Computed values

HSE06 ΔSCF on r²SCAN+rVV10 geometries run on α-cristobalite SiO2(101) slab with single (Q3) silanols at a coverage of 4.9 nm⁻², O atom (in C2H7O3Si; bonded to H and Si; accepting an H bond from O, donating an H bond to O) of the adsorbed product of the step O-Si(nPr)(OMe)2* + H2O → O-Si(OH)(OMe)2* + C3H8 (earlier: Si(nPr)(OMe)3 binds at O-H and loses OMe as MeOH), surface concentration Γ = 0.61 nm⁻² (remark: not checked against measurements; the product may have lower forms) finished: O 1s CLS relative to O coordinated to 2 H in an isolated H2O molecule = -1.40 eV
r²SCAN ΔSCF run on amorphous HfO2 capacitor with TiN(001) electrodes and 5.2 excess O atoms per nm², added O atom (bonded to 6 Ti at 2.19 to 2.24 Å; 4.3 Å into the electrode from the electrode's outer plane) at O on N's site (4.3 Å into the electrode from the electrode's outer plane) in a stack (remark: atoms' shifts narrowly missed their lab check; one small model of the interface; the stack has a lower, rebuilt form; the shift's zero is unsure by a few tenths of an eV; includes this model's interface dipole) finished: O 1s core-level shift relative to the mean binding energy 3 to 5.5 Å from the metal in defect-free amorphous HfO2 = 1.48 eV
PBEsol ΔSCF on r²SCAN geometries run on amorphous HfO2 and amorphous SiO2 between TiN(001) electrodes with 1.7 more O per nm², O atom (bonded to 3 Hf at 2.05 to 2.25 Å; 2.9 Å from the defect's centre; 4.3 Å into the amorphous HfO2 from the electrode's outer plane) at interstitial O (2.0 Å into the amorphous HfO2 from the electrode's outer plane) in a stack (remark: atoms' shifts narrowly missed their lab check; one small model of the interface; includes a wider rearrangement of the stack; atoms move off their sites; the shift's zero is unsure by a few tenths of an eV) finished: O 1s core-level shift relative to the mean binding energy 3 to 5.5 Å from the metal in defect-free amorphous HfO2 = -0.26 eV, initial-state contribution to the O 1s core-level shift relative to the average line 3 to 5.5 Å from the metal in defect-free amorphous HfO2 = -0.29 eV, final-state relaxation contribution to the O 1s BE shift relative to the average for atoms 3 to 5.5 Å from the metal in pristine amorphous HfO2 = 0.03 eV
r²SCAN ΔSCF run on beta-Ga2O3, defect pair of a zinc-on-gallium substitution and a hydrogen interstitial defect, charge 0, on the Ga site with 4 O at 1.84 to 1.87 Å, atom: O with 1 H at 1.03 Å, 2 Ga at 1.90 to 2.03 Å and 1 Zn at 2.05 Å, 1.0 Å from the defect (remark: such values missed their lab check) finished: oxygen 1s core-electron binding energy minus its value at the same site in the defect-free lattice = 1.36 eV, O 1s core-level binding energy shift relative to the average over O sites in the perfect crystal = 1.48 eV, initial-state O 1s binding-energy shift with respect to the corresponding site in the pristine crystal = 1.13 eV, final-state term of the O 1s CLS (referenced to the equivalent site in the defect-free bulk) = 0.23 eV
r²SCAN ΔSCF run on monoclinic HfO2 (P21/c, no. 14), tantalum-on-hafnium substitution, charge +1, atom: O with 1 Ta at 1.94 Å and 2 Hf at 2.12 to 2.20 Å, 1.9 Å from the defect (remark: such values missed their lab check) finished: oxygen 1s core-electron binding energy minus its value at the same site in the defect-free lattice = 0.66 eV, O 1s core-level binding energy shift relative to the average over O sites in the perfect crystal = 0.41 eV, initial-state O 1s binding-energy shift with respect to the corresponding site in the pristine crystal = 0.80 eV, final-state term of the O 1s CLS (referenced to the equivalent site in the defect-free bulk) = -0.14 eV
PBEsol ΔSCF on r²SCAN geometries run on monoclinic ZrO2, strontium-on-zirconium substitution, charge -2, atom: O with 2 Zr at 1.95 to 2.06 Å and 1 Sr at 2.30 Å, 2.3 Å from the defect (remark: such values missed their lab check) finished: oxygen 1s core-electron binding energy minus its value at the same site in the defect-free lattice = -0.84 eV, O 1s core-level binding energy shift relative to the average over O sites in the perfect crystal = -1.07 eV
HSE06 ΔSCF on r²SCAN geometries run on hexagonal La2O3, antimony-on-lanthanum substitution, charge -2, on the O site with 4 La at 2.37 to 2.45 Å, atom: O with 5 La at 2.37 to 2.88 Å and 2 O at 2.89 to 3.00 Å, 3.0 Å from the defect (remark: such values missed their lab check) finished: oxygen 1s core-electron binding energy minus its value at the same site in the defect-free lattice = -0.45 eV, O 1s core-level binding energy shift relative to the average over O sites in the perfect crystal = -0.71 eV
HSE06 ΔSCF on r²SCAN geometries run on amorphous oxide of Ga and Zn in the atomic ratio 1:2, O atom (neighbours Ga at 1.83 Å (which has 4 O), Zn at 1.90 Å (3 O), Zn at 2.01 Å (4 O); 2.82 Å from the defect) at an O vacancy (charge 0; the missing O was bonded to 1 Ga and 3 Zn; nearest metals Zn at 1.5 Å, Ga at 1.7 Å, Zn at 2.0 Å, Zn at 3.1 Å and Zn at 3.2 Å) (remark: not checked against measurements; a learned potential made the glass) finished: O 1s core-level binding energy shift relative to the O average in the defect-free film = -0.97 eV
r²SCAN ΔSCF on HSE06 geometries run on amorphous InGaZnO4 capped with amorphous SiO2, mean line of the regular O atoms inside the amorphous SiO2 in a stack (remark: one small model of the interface; includes this model's interface dipole) finished: O 1s BE shift (reference: mean peak position inside the amorphous InGaZnO4 film) = 1.64 eV
PBEsol ΔSCF on r²SCAN geometries run on α-Al2O3, nitrogen-on-oxygen substitution, charge +3, atom: O with 1 N at 1.49 Å and 3 Al at 1.86 to 2.17 Å, 1.5 Å from the defect (remark: such values missed their lab check) finished: binding-energy shift of the O 1s photoemission peak from its position in the defect-free material = 3.63 eV
HSE06 ΔSCF on r²SCAN geometries run on amorphous oxide of Ga and Zn in the atomic ratio 1:5, random atom, no defects introduced (remark: not checked against measurements; a learned potential made the glass) finished: E_b(O 1s, highest of 16 sites) − E_b(O 1s, defect-free film mean) = 0.71 eV, 1σ spread of the O 1s core-level binding-energy shift over 16 sites = 0.32 eV, mean O 1s binding-energy shift of the 8 sites coordinated by 1 Ga and 3 Zn, referenced to the mean for O in the defect-free film = 0.13 eV, average O 1s binding energy shift of the 4 O atoms coordinated by 4 Zn, with respect to the O average in the defect-free film = 0.07 eV, average Zn 2p chemical shift from the mean zinc binding energy in the defect-free film (4 sites) = 0.29 eV, Zn 2p binding energy minus its mean over Zn atoms in the defect-free film, lowest of 4 sites = -0.11 eV
r²SCAN ΔSCF run on amorphous oxide of In and Zn in the atomic ratio 1:3, O atom (neighbours Zn at 1.97 Å (which has 4 O), Zn at 1.99 Å (4 O), Zn at 1.99 Å (4 O), In at 2.16 Å (5 O)), pristine, quenched model 1 (remark: not checked against measurements; a learned potential made the glass) finished: O 1s core-level binding energy shift relative to the O average in the defect-free film = 0.48 eV
LAK ΔSCF on r²SCAN geometries run on non-crystalline In–Ga–Zn oxide with [In]:[Ga]:[Zn] = 1:2:1, O atom (of those within 4 Å) whose 1s level changes most at an O vacancy holding one H (charge +1) (remark: not checked against measurements; a learned potential made the glass; without the cell's charged background, about 0.2 eV higher per unit of positive charge; some sites include a lasting rearrangement of the glass) finished: average O 1s chemical shift from the mean oxygen binding energy in the defect-free film (12 sites) = 0.20 eV, O 1s binding energy minus its mean over O atoms in the defect-free film, lowest of 12 sites = -0.14 eV, E_b(O 1s, highest of 12 sites) − E_b(O 1s, defect-free film mean) = 0.94 eV
LAK ΔSCF on r²SCAN geometries run on non-crystalline In–Ga–Zn oxide with [In]:[Ga]:[Zn] = 10:1:1, O atom (neighbours Zn at 2.01 Å (which has 5 O), In at 2.12 Å (5 O), In at 2.19 Å (6 O), In at 2.24 Å (6 O); 2.55 Å from the defect) at an O vacancy holding one H (charge +1; as H on metal; the missing O was bonded to 4 In; nearest metals In at 2.0 Å, In at 2.3 Å, In at 2.6 Å, In at 2.7 Å and Ga at 3.4 Å) (remark: not checked against measurements; a learned potential made the glass; without the cell's charged background, about 0.2 eV higher per unit of positive charge) finished: O 1s core-level binding energy shift relative to the O average in the defect-free film = -0.13 eV
PBEsol ΔSCF on r²SCAN+rVV10 geometries run on Si0.5Ge0.5(100)-2×1 with 1 ML of H (one on every dimer atom), O atom (in C2H5O; bonded to C, and to Si of the surface) of reacted MeCHO (turned into C2H5O (with H from the slab, on Si)), surface concentration Γ = 0.82 nm⁻² (remark: not checked against measurements; one random arrangement of the alloy; other products may be lower) finished: core-level O 1s binding-energy shift (relative to O bonded to C in gaseous MeCHO) = -2.28 eV
HSE06 ΔSCF on r²SCAN geometries run on non-crystalline In–Ga–Zn oxide with [In]:[Ga]:[Zn] = 1:1:4, O atom (of a hydroxyl; neighbours Zn at 2.01 Å (which has 4 O), Zn at 2.02 Å (4 O), Zn at 2.17 Å (4 O); H at 0.974 Å; 0.97 Å from the defect) at an O vacancy holding two H (charge +2; as one H on metal and a hydroxyl; the missing O was bonded to 1 Ga and 2 Zn; nearest metals Ga at 1.8 Å, Zn at 1.9 Å, Zn at 2.9 Å, Ga at 3.3 Å and Zn at 3.4 Å) (remark: a learned potential made the glass; without the cell's charged background, about 0.2 eV higher per unit of positive charge) finished: O 1s core-level binding energy shift relative to the O average in the defect-free film = 1.79 eV